At the r2SCAN+rVV10 level, FrMnBr2Cl (Cmcm) (remark: not the ground state) shows a net magnetization of 1.0 μB/atom.
At the BEEF-vdW level, cubic Ta6NiPt (No. 200) shows a G_Hill of 99.21 GPa, a VRH-averaged elastic modulus E of 257.6 GPa, a highest Γ-point phonon frequency of the simulation cell of 262.1 cm-1, an excess enthalpy over a mechanical mixture of Pm-3n Ta3Pt and Pm-3n Ta3Ni of -3.228 meV per atom, a Poisson's ratio (Voigt–Reuss–Hill average) of 0.298 and a longitudinal acoustic velocity (polycrystalline average) of 4.609 km/s.
At the GFN1-xTB (tight binding) level, tetragonal In3BP4 (No. 115) shows a G_Hill of 25.96 GPa, a VRH-averaged elastic modulus E of 70.40 GPa, a stiffness matrix element C11 of 112.5 GPa, a stiffness matrix element C12 of 53.66 GPa, a stiffness matrix element C13 of 69.72 GPa and a stiffness matrix element C33 of 129.6 GPa.
According to DD-r2SCANH, triclinic Al2Sn3SiO11 (No. 1) has a computed E_gap of 4.2 eV.
According to LDA, tetragonal AgBiOSe (No. 129) (+3% biaxial strain parallel to (110)) has a volume per atom of 19 A^3/atom.
At the PET-OMAD-S (machine-learned potential) level, hcp aluminum (applied [1-100]–[0001] shear of +3.6%) (remark: without LO-TO splitting) shows a highest Γ-point phonon frequency of 317 cm-1.
At the PET-MAD-S 1.6 (machine-learned potential) level, tetragonal FrNa2AsSe4 (No. 121) shows a K0 of 21 GPa.
According to PET-OMAD-S (machine-learned potential), monoclinic Cs5K3S2Se2 (No. 8) has a G_Hill of 5.28 GPa, a VRH-averaged elastic modulus E of 14.28 GPa, a highest Γ-point phonon frequency of the simulation cell of 170.0 cm-1, an excess enthalpy over a mechanical mixture of R-3m Cs4SSe and R-3m K4SSe of 20.94 meV per atom, a Poisson's ratio (Voigt–Reuss–Hill average) of 0.353 and a longitudinal acoustic velocity (polycrystalline average) of 2.635 km/s.